We ran r²SCAN + spin-orbit coupling on free carriers (electrons) in PtGeSe (Pca2_1) (remark: The undoped crystal's own electrons and holes change the coefficient by 10 μV/K or more up to 10¹⁸ per cm³ at 600 K and up to 10¹⁹ at 900 K, and the second set's often at heavier doping and lower temperature too. Those values hang on the gap, and on giving electrons and holes the same relaxation time. r2SCAN usually makes a gap too narrow. HSE06 gives these bands a gap of 0.86 eV) and found that its highest power factor normalised by the relaxation time at room temperature is 6.6 ×10¹⁰ W/(m K² s), its highest power factor normalised by the relaxation time at 600 K is 24 ×10¹⁰ W/(m K² s) and its highest power factor normalised by the relaxation time at 900 K is 48 ×10¹⁰ W/(m K² s).

We ran HSE06 + spin-orbit coupling on electrons in MgHg4Se5 (I-4m2) and found that its thermopower S with 1e+18 carriers/cm³ at room temperature is -129 μV/K and its thermopower S with 1e+19 carriers/cm³ at room temperature is -44 μV/K.

We ran r²SCAN + spin-orbit coupling on mobile holes (h⁺) in ordered Hg0.5Cd0.5Se0.5S0.5 (R3m) (remark: The undoped crystal's own electrons and holes change the coefficient by 10 μV/K or more up to 10¹⁸ per cm³ at 300 K, up to 10¹⁹ at 600 K and up to 10²⁰ at 900 K, and the second set's often at heavier doping and lower temperature too. Those values, of which some even have their sign reversed, hang on the gap, and on giving electrons and holes the same relaxation time. r2SCAN usually makes a gap too narrow. HSE06 gives these bands a gap of 0.58 eV) and found that its thermopower S with 1e+18 carriers/cm³ at room temperature is 327 μV/K, its thermopower S with 1e+19 carriers/cm³ at room temperature is 245 μV/K, its thermopower S with 1e+20 carriers/cm³ at room temperature is 127 μV/K and its thermopower S with 1e+21 carriers/cm³ at room temperature is 44 μV/K.

When KCuZrS3 (Cmcm) is calculated with r²SCAN + spin-orbit coupling (remark: The undoped crystal's own electrons and holes change the coefficient by 10 μV/K or more up to 10¹⁹ per cm³ at 900 K, and the second set's often at heavier doping and lower temperature too. Those values hang on the gap, and on giving electrons and holes the same relaxation time. r2SCAN usually makes a gap too narrow. HSE06 gives these bands a gap of 1.49 eV), the undoped electrical conductivity over relaxation time along the a axis at 600 K is 0.0089 ×10¹⁸ per Ω m s, the undoped electrical conductivity over relaxation time along the a axis at 900 K is 0.22 ×10¹⁸ per Ω m s, the σb/τ (undoped, 600 K) is 8.3e-05 ×10¹⁸ per Ω m s, the σb/τ (undoped, 900 K) is 0.0015 ×10¹⁸ per Ω m s, the intrinsic σ/τ along c at 600 K is 0.0017 ×10¹⁸ per Ω m s and the intrinsic σ/τ along c at 900 K is 0.043 ×10¹⁸ per Ω m s.